Calculated properties

Calculations on SiGe (space group R-3m, no. 166) (-2% (0001) biaxial strain) with GFN1-xTB (tight binding) yield a lowest optical phonon at the zone centre (negative if imaginary) of 67.73 cm⁻¹.
With PBEsol, we obtain for In (space group P63/mmc) a lowest optical phonon at the zone centre (negative if imaginary) of 17.09 cm⁻¹.
With MACE-MPA-0 (machine-learned potential), we obtain for Ge3Si3N8 (space group R3, no. 146) a lowest optical phonon at the zone centre (negative if imaginary) of 168.0 cm⁻¹.
With PET-OMat-S (machine-learned potential), we obtain for PtCo2Si6 (space group Immm, no. 71) a lowest optical phonon at the zone centre (negative if imaginary) of 96.71 cm⁻¹.